Computed values

- Cu-Al compound CuAl2 (space group I4/mcm), C16 structure, in shear on (110) along [1-11], other stresses relaxed: DFT-r2SCAN strain perpendicular to the slip plane at a shear strain of 1.4% 0.0 %, strain perpendicular to the slip plane at a shear strain of 3.5% 0.1 %, strain perpendicular to the slip plane at a shear strain of 7% 0.5 %, strain perpendicular to the slip plane at a shear strain of 10.5% 0.9 %, strain perpendicular to the slip plane at a shear strain of 14% 0.7 %, strain perpendicular to the slip plane at a shear strain of 17.5% 0.6 %